Simulation summary

GeRb2SeTe [#11] by DFT-PBEsol (remark: doubtful) -> average ε_∞ 6.308, isotropically averaged refractive index n(λ → ∞) 2.511
CdLa2Zn [#25], on the lattice of La2ZnIn by DFT-HSE06 -> computed band gap E_g 0.0 eV
Ca6Ni3Pd2Rh [#71] by DFT (LDA) -> computed band gap E_g 0.0 eV
Ir2MoTa [#65] by AM05 -> N(E) within ~0.2 eV of E_F 0.756 states/eV per atom, average v_F 5.309 10⁵ m/s
ErFO [#166] by DFT-r2SCAN -> net magnetic moment μ 1.0 Bohr magnetons per atom
Be2MgSe5Zn2 [#160] by DFT-PBEsol -> average electron effective mass 0.16 m0
K5AuAs2 [R-3m] by DFT-PBEsol -> modulus of rigidity (Hill average) 8.14 GPa, Hill Young's modulus E_H 21.50 GPa, C11 35.89 GPa, C12 17.37 GPa, C13 5.74 GPa
Ca2HN2 [#15], on the lattice of Ba2N2H by DFT-HSE06 -> computed band gap E_g 0.0 eV
InLuOY2 [#123] by DFT-PBEsol -> cell volume per atom 21 Å³/atom
MgO3Si [#11] by r²SCAN+D3(BJ) -> directionally averaged hole effective mass (harmonic mean) 4.955 m0
N3Rb [#123] by DFT-PBEsol -> lowest zone-center optical phonon frequency (negative if imaginary) 96.61 1/cm, average ε_∞ 2.535, isotropically averaged refractive index n(λ → ∞) 1.592, optical anisotropy Δn (n_e − n_o) 0.411
InIrRhTi [#119], -0.5% biaxial strain in the (001) plane by PET-OMAD-S (machine-learned potential) -> cell volume per atom 15 Å³/atom
AuCl3Li4 [#221] by DFT-PBEsol -> E_f -1.4 eV per atom
HO2Rh [#31] by rVV10 -> lowest zone-center optical phonon frequency (negative if imaginary) 152.6 1/cm
GeSi7 [#146] by vdW-DF2 -> cell volume per atom 20 Å³/atom
AlOZr2 [#194] by HSE12 -> N(E) within ~0.2 eV of E_F 0.376 states/eV per atom
BaSr5Mg2Ag4 [I4/mmm] by DFT-r2SCAN -> computed band gap E_g 0.0 eV
Au2BaPbTe4 [#23] by DFT-r2SCAN -> cell volume per atom 36 Å³/atom
BiLiS2 [#166] by GW (G0W0@PBE) -> computed band gap E_g 2.0 eV
Mg3S2Se4Zn3 [#8], +2% uniaxial strain along [010] by DFT-r2SCAN (remark: without LO-TO splitting) -> ω_max(Γ) 343 1/cm
GaHSSi2 [#156] by rev-vdW-DF2 -> modulus of rigidity (Hill average) 22.79 GPa, Hill Young's modulus E_H 55.10 GPa, C11 121.1 GPa, C12 30.50 GPa, C13 11.25 GPa
MgOBr [C2/m] by mBEEF (remark: doubtful: it includes the strain energy of another functional's geometry) -> E_f -1.7 eV per atom
In3GaP3As [Cm], +2.4% biaxial strain in the (001) plane, other dimensions held by DFT-r2SCAN -> E(ε) − E(0) 13.64 meV/atom, mean in-plane stress (negative in compression) 3.462 GPa
InLiSe2 [#166] by BLYP -> computed band gap E_g 0.9 eV; vs observed: InLiSe2 (orthorhombic, Pna21): band gap 2.86 eV (direct)